DFT results

1. orthorhombic KVWO6 [P212121]: r2SCAN meta-GGA formation energy -2.4 eV/atom
2. Li2In3Ge3 [P-3m1]: DFT (PBEsol) formation energy -0.1 eV/atom
3. tetragonal Hf3Au4Sn4 [I-42m]: r2SCAN meta-GGA formation energy -0.4 eV/atom
4. hexagonal Hf2TiSnB4 [P-6m2]: r2SCAN meta-GGA formation energy -0.9 eV/atom
5. NaInSb3As [Pnma]: r2SCAN meta-GGA formation energy -0.3 eV/atom
6. Ti3CdN [Pm-3m]: r2SCAN meta-GGA formation energy -0.9 eV/atom
7. Cd4ZnGe2Te7 [P3m1]: r2SCAN meta-GGA formation energy -0.4 eV/atom
8. tetragonal K14Cu30Au15 [P4/mmm]: DFT (PBEsol) formation energy 0.0 eV/atom